Simulation summary

According to r2SCAN+D3(BJ), monoclinic Ca$_2$CdPd$_2$ in C2/m, monoclinic has a density of states within about 0.4 eV of the Fermi energy of 0.406 states/eV per atom.

According to TPSS, tetragonal Fe$_2$SiGe in P4/mmm, tetragonal has a density of states within about 0.4 eV of the Fermi energy of 0.510 states/eV per atom and a formation energy referenced to the Pm$\bar{3}$m phases of FeSi and FeGe of 43.05 meV/atom.

At the HSE06 hybrid DFT level, zinc-blende InBi shows a density of states within about 0.4 eV of the Fermi energy of 0.063 states/eV per atom.

According to DFT (PBEsol), HfZrTi2Ta4Ge4 in Amm2 has a density of states within about 0.4 eV of the Fermi energy of 0.556 states/eV per atom.

According to WC, orthorhombic AgPS in Pnma, orthorhombic (at a pressure of 3 GPa) has a density of states within about 0.4 eV of the Fermi energy of 0.071 states/eV per atom.

According to HSE06 hybrid DFT, tetragonal Gd$_3$HfO in P$\bar{4}$m2, tetragonal (remark: doubtful: the cells may be in different spin or electronic states, so their differences needn't come from the stated change) has a density of states within about 0.4 eV of the Fermi energy of 0.604 states/eV per atom.

At the MS-PBEl level, trigonal Ba$_3$Sc$_2$ZrS$_9$ in P$\bar{3}$m1, trigonal shows a density of states within about 0.4 eV of the Fermi energy of 0.560 states/eV per atom.

According to r2SCAN meta-GGA, rhombohedral Sn$_4$Ge$_3$Pb$_2$Si in R3m, rhombohedral has a density of states within about 0.4 eV of the Fermi energy of 0.152 states/eV per atom.

At the HISS level, Ag8B3C in Pm-3m shows a density of states within about 0.4 eV of the Fermi energy of 0.360 states/eV per atom.

According to r2SCAN meta-GGA, tetragonal NbPd$_2$Zn in I4/mmm, tetragonal has a density of states within about 0.4 eV of the Fermi energy of 0.769 states/eV per atom, a shear modulus (VRH average) of 44.94 GPa, a polycrystalline Young's modulus (Hill) of 124.8 GPa, a maximum phonon frequency at Γ (simulation cell) of 232.3 cm^-1 and a ν$_{VRH}$ of 0.389.

According to HSE06 hybrid DFT, rhombohedral IrRh in R$\bar{3}$m, rhombohedral has a density of states within about 0.4 eV of the Fermi energy of 0.850 states/eV per atom.

According to rVV10, monoclinic Ti$_2$MoTe$_6$ in C2/m, monoclinic has a density of states within about 0.4 eV of the Fermi energy of 0.686 states/eV per atom, a shear modulus (VRH average) of 15.30 GPa, a polycrystalline Young's modulus (Hill) of 39.67 GPa, a maximum phonon frequency at Γ (simulation cell) of 254.1 cm^-1 and a ν$_{VRH}$ of 0.297.

According to AM05, tetragonal TaVCu$_6$Zn$_4$ in I4/mmm, tetragonal (at a pressure of 20 GPa) has a density of states within about 0.4 eV of the Fermi energy of 0.448 states/eV per atom.

At the DFT-LDA level, orthorhombic MoWN in Pmmn, orthorhombic shows a density of states within about 0.4 eV of the Fermi energy of 0.357 states/eV per atom, a formation energy referenced to the Pmmn phases of Mo$_2$N and W$_2$N of 13.56 meV/atom and a maximum phonon frequency at Γ (simulation cell) of 602.7 cm^-1.

At the DFT (PBEsol) level, orthorhombic Zn$_2$HgSe$_3$ in I2$_1$2$_1$2$_1$, orthorhombic shows a density of states within about 0.4 eV of the Fermi energy of 0.068 states/eV per atom.

According to HSE06 hybrid DFT, Ta5Mo in P-1 has a density of states within about 0.4 eV of the Fermi energy of 0.888 states/eV per atom.

At the r2SCAN+rVV10 level, trigonal PtAgBi$_2$ in P$\bar{3}$m1, trigonal shows a density of states within about 0.4 eV of the Fermi energy of 0.347 states/eV per atom.

According to HSE06 hybrid DFT, Sn2PbGeSe8 in P2/m (+4.5% shear strain between [100] and [010]) has a density of states within about 0.4 eV of the Fermi energy of 0.401 states/eV per atom.

According to DFT (PBEsol), B1 ZnS (remark: doubtful) has a density of states within about 0.4 eV of the Fermi energy of 0.263 states/eV per atom.

At the WC level, cubic Sc$_3$NiAl$_4$ in Im$\bar{3}$m, cubic shows a density of states within about 0.4 eV of the Fermi energy of 0.684 states/eV per atom.

At the DFT (PBEsol) level, W3Zn2CdAl6 in Fmmm (remark: doubtful: it relaxed to a cell whose proportions differ from the given one's by over 8%) shows a density of states within about 0.4 eV of the Fermi energy of 0.135 states/eV per atom, a shear modulus (VRH average) of 104.1 GPa, a polycrystalline Young's modulus (Hill) of 256.1 GPa, a maximum phonon frequency at Γ (simulation cell) of 392.2 cm^-1, a formation energy referenced to the I4/mmm phases of WZnAl$_2$ and WCdAl$_2$ of 11.78 meV/atom and a ν$_{VRH}$ of 0.230.

According to DFT (PBEsol), AlZn3P2 in C2/m has a density of states within about 0.4 eV of the Fermi energy of 0.322 states/eV per atom, a maximum phonon frequency at Γ (simulation cell) of 443.2 cm^-1 and a formation energy referenced to the P$\bar{3}$m1 phases of Al$_2$P and Zn$_2$P of 1.544 meV/atom.

At the MS-B86bl level, In3Al2GaP6 in C2/m shows a density of states within about 0.4 eV of the Fermi energy of 0.435 states/eV per atom and a formation energy referenced to the R$\bar{3}$m phases of InAlP$_2$ and InGaP$_2$ of -0.374 meV/atom.

According to HSE06 hybrid DFT, monoclinic Hf$_5$ZrGa$_3$N$_3$ in Cm, monoclinic has a density of states within about 0.4 eV of the Fermi energy of 0.284 states/eV per atom and a formation energy referenced to the R3m phases of Hf$_2$GaN and Zr$_2$GaN of 0.493 meV/atom.